First-principles data

Heusler Au₂MnIn | DFT (r2SCAN) | density: 13.00 g/cm³ | energy above competing phases: 68 meV/atom | cohesive energy: 3.37 eV/atom | states at Fermi level: 0.36 per eV per atom
LiMn₂F₆ (space group Pc) | PBE+U | density: 3.45 g/cm³
V3Al (space group Pm-3n) | DFT (r2SCAN) | density: 5.26 g/cm³ | cohesive energy: 4.58 eV/atom | states at Fermi level: 0.90 per eV per atom
NaCu₅S₃ (space group P6₃22) | DFT-PBE | density: 4.84 g/cm³ | energy above competing phases: -21 meV/atom | cohesive energy: 3.46 eV/atom | states at Fermi level: 0.06 per eV per atom